Task: estimate the DFT-PBEsol result for a (100) film of MgYAl4 (about 9 Å thick ({11-20} on the underlying hexagonal axes), with Ag for the outermost Mg).
Answer: WF 4.0 eV

Task: estimate the r2SCAN+D3(BJ)-ATM result for AgInSr3 (0 0 1) (Cmcm) (slab thickness = 5.6 Å).
Answer: WF 2.7 eV

Q: What does DFT-HSE06 give for AuSbSn2 (11-20) (R-3m) (slab thickness = 8.4 Å)?
A: The WF is 4.4 eV.

Q: What does DFT (LDA) give for AuCo2Hf2 (1 0 0) (P4/mbm) (slab thickness = 6.9 Å)?
A: The WF is 3.6 eV.

Task: estimate the DFT-r2SCAN result for AgAlCaY (1 1 0) (F-43m) (slab thickness = 5.1 Å).
Answer: WF 3.2 eV

Task: estimate the DFT-r2SCAN result for Pd8Ti2V (1 0 0) (C2/m) (slab thickness = 13.1 Å).
Answer: WF 3.6 eV

Task: estimate the HISS result for a (110)-cut slab of AgRhTi4 (~8 Å thick) (remark: doubtful: the cells may be in different spin or electronic states, so their differences needn't come from the stated change).
Answer: WF 4.1 eV

Task: estimate the r2SCAN+SOC result for Hf5Pd3 (1 1 0) (P4/mmm) (slab thickness = 6.9 Å).
Answer: WF 3.8 eV